Calculated properties

Ac2Al3Si (actinium aluminum silicide) [Pmm2] by r2SCAN => plasma frequency 3.18 eV, rms Fermi velocity 5.21 ×10⁵ m/s, resistivity times mean free path 26.3 ×10⁻¹⁶ Ω m², lowest plasma frequency 2.80 eV, highest plasma frequency 3.63 eV, resistivity times mean free path along best axis 19.7 ×10⁻¹⁶ Ω m²
BaPd8P4 (barium palladium phosphide) [I4/m] by r2SCAN => mean Bader basin volume (Ba) 26.9 Å³, mean Bader basin volume (Pd) 16.9 Å³, mean Bader basin volume (P) 15.9 Å³
LiPtBr4 (lithium platinum bromide) [P21/c] by r2SCAN+rVV10 => magnetic moment 0.0 μB per atom
C10H8O2 [P-1] by r2SCAN+rVV10 => nearest neighbours (C–H) 1.07 Å, nearest neighbours (C–C) 1.20 Å, nearest neighbours (C–O) 1.23 Å